Computed values

- reaction 2 Ni(acac)2(g) + 1/2 Si2Cl6(g) + 7/2 H2(g) → Ni2Si(s) + 4 CH3C(O)CHCCH2(g) + 3 HCl(g) + 4 H2O(g), acac: acetylacetonate: ωB97M(2) with measured sublimation enthalpies and rev-vdW-DF2's formation energy of the solid (remark: the same calculation in ωB97M-V missed its lab check) ΔH_rxn(298 K) 7.83 eV
- the reaction Ru(Me-amd)2(CO)2(g) + 1/2 SiH(CH3)3(g) → Ru(s) + 1/2 Si(CH3)3(N(C(CH3)(NCH3))(CH3))(g) + 2 CH3NHCHCH2(g) + 2 CO(g) + 1/2 N2(g), Me-amd: N,N'-dimethylacetamidinate: ωB97M-V with measured sublimation enthalpies (remark: this method missed its lab check) ΔH_rxn(298 K) 0.96 eV
- reaction Mo(CH2CHCH2)4(g) + (CH3)2NNH2(g) → Mo(s) + 11/3 CH3CHCH2(g) + CH3NCH2(g) + HCN(g): ωB97M(2) with measured sublimation enthalpies (remark: the same calculation in ωB97M-V missed its lab check) ΔH_rxn(298 K) -0.88 eV
- reaction Ir(C2H4)2Cp(g) + 37/4 O2(g) → Ir(s) + C2H4(g) + 7 CO2(g) + 9/2 H2O(g): ωB97M(2) with measured sublimation enthalpies (remark: the same calculation in ωB97M-V missed its lab check) ΔH_rxn(298 K) -40.19 eV
- the reaction TaCl5(g) + 9 SiH3Cl(g) → TaSi2(s) + 7 SiH2Cl2(g) + 13/2 H2(g): ωB97M(2) with measured sublimation enthalpies and rev-vdW-DF2's formation energy of the solid (remark: the same calculation in ωB97M-V missed its lab check) ΔH_rxn(298 K) -2.39 eV
- reaction Ni(iPr-dad)2(g) + 2 SiH3N(CH3)2(g) → NiSi2(s) + iPr-dad(g) + CH3CHCH2(g) + 5/3 CH2CCH2(g) + 4 HCN(g) + 26/3 H2(g), iPr-dad: 1,4-diisopropyl-1,4-diazabutadiene: ωB97M-V with measured sublimation enthalpies and rev-vdW-DF2's formation energy of the solid (remark: this method missed its lab check) ΔH_rxn(298 K) 9.07 eV
- reaction NbF₅(g) + 13/2 Si₂H₆(g) → NbSi₂(s) + 5/4 SiF₄(g) + 39/4 SiH₄(g): ωB97M(2) with measured sublimation enthalpies and rev-vdW-DF2's formation energy of the solid (remark: the same calculation in ωB97M-V missed its lab check) ΔH_rxn(298 K) -6.00 eV
- the reaction WCl5(g) + 9/2 SiH2Cl2(g) → WSi2(s) + 5/2 SiCl2(g) + 9 HCl(g): ωB97M(2) with measured sublimation enthalpies and rev-vdW-DF2's formation energy of the solid (remark: the same calculation in ωB97M-V missed its lab check) ΔH_rxn(298 K) 5.87 eV
- reaction 1/2 Al(CH3)3(g) + 1/2 [RhCl3]2(g) → Rh(s) + 1/2 AlCl3(g) + 3/2 CH3Cl(g): ωB97M(2) with measured sublimation enthalpies (remark: the same calculation in ωB97M-V missed its lab check) ΔH_rxn(298 K) -3.35 eV
- the reaction Co(iPr-dad)2(g) + 2 SiH4(g) → CoSi2(s) + 4 CH3CHCH2(g) + 4 HCN(g) + 6 H2(g), iPr-dad: 1,4-diisopropyl-1,4-diazabutadiene: ωB97M-V with measured sublimation enthalpies and rev-vdW-DF2's formation energy of the solid (remark: this method missed its lab check) ΔH_rxn(298 K) 4.82 eV
- the reaction MoCl4(g) + 2 Si2H6(g) → MoSi2(s) + 2 SiCl2(g) + 6 H2(g): ωB97M-V with measured sublimation enthalpies and rev-vdW-DF2's formation energy of the solid (remark: this method missed its lab check) ΔH_rxn(298 K) -2.97 eV
- the reaction Ti(CH3CH(CH3)O)4(g) + 2/3 Si3H8(g) → TiSi2(s) + 4 CH3C(CH3)O(g) + 14/3 H2(g): ωB97M(2) with measured sublimation enthalpies and rev-vdW-DF2's formation energy of the solid (remark: the same calculation in ωB97M-V missed its lab check) ΔH_rxn(298 K) 4.15 eV